We ran HSE06 ΔSCF on r2SCAN+rVV10 geometries on a C atom (in C3H8O2Ti; bonded to H, O and 2 C) of the adsorbed product of the step (O)2Ti(OiPr)2* + H2O → (O)2Ti(OH)(OiPr)* + iPrOH (earlier: Ti(OiPr)4 binds at O-H and loses OiPr as iPrOH, then the grafted group loses OiPr as iPrOH to another O-H) on hydroxylated anatase TiO2(001), with 4.7 terminal OH per nm² (coverage 0.78 per nm²) (remark: its lab check passed, but had no case like this; the real surface's full reconstruction is left out; the product may have lower forms) and found that its BE(C 1s) relative to E_vac of the surface prior to adsorption (single-line experimental calibration) is 291.68 eV.
We ran PBEsol on r2SCAN geometries on Os on N's site in Nb4N3 in I4/mmm (the lowest of the inequivalent sites, rich limits set by the pure elements or spontaneous vacancies, ignoring other compounds) (remark: not checked against measurements) and found that its defect formation energy of dissolved Os, Nb-rich chemical potentials, bulk Os reference is 5.75 eV and its defect formation energy of dissolved Os, N-rich chemical potentials, bulk Os reference is 8.47 eV.
We ran PBE0-D3(BJ)/SMD//B3LYP-D4 on the aqueous cleavage of the Ga-O bond of Ga(OH)2(H2O)-OZn(OH)(H2O)2 (a cluster model of an oxide of In, Ga, Zn or Sn, such as IGZO or ITO) by H3PO4 (3 further explicit waters, etchant at 1 mol/L, direct path with no adduct) (remark: this method missed its lab check; another path, with a much lower barrier, may be taken instead; the metal has fewer neighbors than in many solids, so may react far more easily than its film; the metal may hold too few waters; ωB97M-V's barriers on metals are below measured ones; forms with a further bridge, which can be much lower, were left out) and found that its maximum Gibbs energy rise from the reactants or any minimum to a later transition state at 25 °C is 44.3 kJ/mol and its log10 of the pseudo-first-order Eyring rate constant per bond in s⁻¹ at 25 °C and 1 mol/L etchant is 5.0.
We ran r2SCAN+rVV10 on a gain peak (mostly the symmetric C-H stretch of CH3 bonded to N) in the infrared difference spectrum (after less before, reacting groups only, field normal to the surface, 20 cm-1 line width) of the step SiMe3(NMe2) → SiMe3* + NMe2* on bare hexagonal La2O3(0001) (1.2 nm² cell) (remark: not checked against measurements; the product may have lower forms) and found that its increase in infrared intensity per cell (equivalent single line of the same height) is 24 km/mol.
We ran rev-vdW-DF2 on adsorbed CH2CH2OH on Ru(0001) with preadsorbed CH2CHCHCH2 at 2.0 per nm² (A = 1.02 nm²) (remark: this method missed its lab check on clean surfaces) and found that its formation energy w.r.t. CH4(g) + H2O(g) + H2(g) is 1.44 eV and its ΔΔE_ads vs. clean surface (positive = weaker binding) is 0.25 eV.
We ran HSE06 on gold on a lattice site (Au_Ge) in germanium-I (at the measured lattice, charge -2, spin 1/2, about Cs symmetry, nucleus: Ge with 4 Ge at 2.45 to 2.46 Å, 7.94 Å from the atom with the most spin, mean of 2 alike) (remark: sensitive to the k-mesh; the isotropic part lacks core polarization) and found that its a_iso(⁷³Ge) is -8.91 MHz and its anisotropic ⁷³Ge hyperfine coupling constant b (A∥ = a + 2b) is -1.38 MHz.
We ran GGA-PBEsol on the band of the C-C stretch of CH3 bonded to C (one mode per cell) at the reacting site before the step Et* → CH2=CH2* + H* (earlier: Et is adsorbed alone) on bare (110)-oriented Mo (simulation cell of 1.1 nm²) (remark: not checked against measurements) and found that its per-cell infrared absorption intensity for light polarized normal to the surface is 0.0 km/mol.
When the reaction Sc* + 3 F* + 2 HBr(g) → Sc vacancy + ScFBr2(g) + 2 HF(g) at a top Sc atom (originally bonded to 6 F) on ScF3(100) surface at a six-coordinate site (cell area 1.62 nm²) is calculated with rev-vdW-DF2//r2SCAN+rVV10 (remark: r2SCAN+rVV10 missed its lab check on which materials etch; includes a rearrangement of the surface; the vacancy's form may be peculiar to r2SCAN+rVV10), the energy of the overall reaction per atom removed is 4.64 eV.
We ran GGA-PBEsol on the band of the antisymmetric C-H stretch of CH2 bonded to two C (one mode per cell) at the reacting site after the step Si-H* + Ru(EtCp)(dmpd) → Si-Ru(EtCp)* + Hdmpd (dmpd = 2,4-dimethylpentadienyl) on Si(100)-(2×1), with one H on each dimer atom (1.2 nm² cell) (remark: not checked against measurements; the product may have lower forms) and found that its per-cell infrared absorption intensity for light polarized normal to the surface is 0.4 km/mol.
When the band of the C-C stretch of CH bonded to two C and Ru (mixed with the bend of CH bonded to two C and Ru; the lower in wavenumber of 2 such; 2 modes per cell) at the reacting site before the step O-Ru(EtCp)* + N2H4 → O-Ru(NHNH2)* + EtCpH (earlier: Ru(EtCp)(dmpd) binds at O-H and loses dmpd as Hdmpd; dmpd = 2,4-dimethylpentadienyl) on (101)-oriented alpha-cristobalite SiO2 with 4.9 Q3 Si-OH surface sites per nm² (simulation cell of 1.6 nm²) is calculated with GGA-PBEsol (remark: not checked against measurements; another conformer than in r2SCAN+rVV10; rough, from few k-points), the infrared intensity per cell, sum of the two in-plane polarizations is 3.2 km/mol.
When the removal of one surface atom as GaCl3(g) on In0.5Ga0.5As (110) surface, bare before adsorption, with 8.2 × 10¹⁴ Cl atoms/cm² adsorbed (cell area 1.46 nm²) is calculated with HSE06//r2SCAN+rVV10 (remark: not checked against measurements; a rebuilt layer, which a real surface needn't reach; an upper bound; the alloy is an ordered stand-in), the removal energy at the easiest site found, with any ligands taken from the surface is 1.40 eV.
When a fluorine–scandium defect pair (F_C–Sc_Si) in 4H-silicon carbide (4H polytype, charge 0, C1 but nearly Cs symmetry, atom: the defect's F, with 1 Si and 1 Sc as neighbours) is calculated with RPBE at r2SCAN's lattice, the Einstein frequency along the stiffest axis (all other atoms fixed) is 653 cm^-1.